Calculations on Nb4 cluster on Ag(111) (no reaction with the surface) with r2SCAN+rVV10 (remark: this method missed its lab check) yield an energy of the heaped or upright form relative to the flat-lying form of 0.89 eV.
Calculations on the GaAs(110)-supported Mg_6 cluster (bare support) (no reaction with the surface) with PBEsol (remark: the same calculation in r2SCAN+rVV10 missed its lab check; the flat form isn't level) yield an energy of the heaped or upright form relative to the flat-lying form of 0.60 eV.
With PBEsol, we obtain for an adsorbed rhenium cluster of 6 atoms on the clean Ta-terminated θ-TaN(0001) surface (no reaction with the surface) (remark: the same calculation in r2SCAN+rVV10 missed its lab check; a larger cell may hold a lower, longer shape) an energy of the heaped or upright form relative to the flat-lying form of 1.38 eV.
Calculations on a 4-atom Zn cluster on Rh(111) (unreacted with the surface) with r2SCAN+rVV10 (remark: this method missed its lab check; a larger cell may hold a lower, longer shape; the slab's magnetism may be an artefact) yield an energy of the heaped or upright form relative to the flat-lying form of 1.22 eV.
With PBEsol, we obtain for a 4-atom Zn cluster on bare ZrN(100) (unreacted with the surface) (remark: the same calculation in r2SCAN+rVV10 missed its lab check) an energy of the heaped or upright form relative to the flat-lying form of 0.32 eV.
With rev-vdW-DF2, we obtain for Al_n (n = 3) on bare rutile-phase TiO2(110) (no reaction with the surface) (remark: the same calculation in r2SCAN+rVV10 missed its lab check; an atom lies within the surface; the lowest form lies wholly beneath the top layer; the two forms lie at unlike depths, so it's no preference of shape; depends on the slab's thickness) an energy of the heaped or upright form relative to the flat-lying form of 2.27 eV.
Calculations on a 2-atom Re cluster on monolayer 1T-PtSe2 (unreacted with the surface) with r2SCAN+rVV10 (remark: this method missed its lab check; rests on an intact structure that is metastable against reacting with the surface) yield an energy of the heaped or upright form relative to the flat-lying form of -0.38 eV.
With rev-vdW-DF2, we obtain for a 2-atom Pd cluster on α-cristobalite SiO2(101) with 2.4 OSiMe3 and 2.4 OH per nm² (unreacted with the surface) (remark: the same calculation in r2SCAN+rVV10 missed its lab check; may include a change of the surface itself; an atom lies within the surface; rests on an intact structure that is metastable against reacting with the surface) an energy of the heaped or upright form relative to the flat-lying form of 0.39 eV.
With HSE06+D3(BJ)//r2SCAN+rVV10, we obtain for a cluster of 4 Au atoms on a MoSe2 monolayer (no reaction with the surface) (remark: the same calculation in r2SCAN+rVV10 missed its lab check; the flat form isn't level) an energy of the heaped or upright form relative to the flat-lying form of -0.77 eV.
Calculations on a 4-atom Fe cluster on bare TiC(100) (unreacted with the surface) with r2SCAN+rVV10 (remark: this method missed its lab check) yield an energy of the heaped or upright form relative to the flat-lying form of 1.44 eV.
With PBEsol, we obtain for a 5-atom In cluster on hydroxylated monoclinic HfO2(-111), with 2.3 terminal OH and 2.3 bridging OH per nm² (unreacted with the surface) (remark: the same calculation in r2SCAN+rVV10 missed its lab check; the flat form isn't level) an energy of the heaped or upright form relative to the flat-lying form of -0.14 eV.
With PBEsol, we obtain for a 6-atom Nb cluster on a free monolayer of MoS2, with one top S in 16 missing (unreacted with the surface) (remark: the same calculation in r2SCAN+rVV10 missed its lab check; rests on an intact structure that is metastable against reacting with the surface; the flat form isn't level) an energy of the heaped or upright form relative to the flat-lying form of -1.21 eV.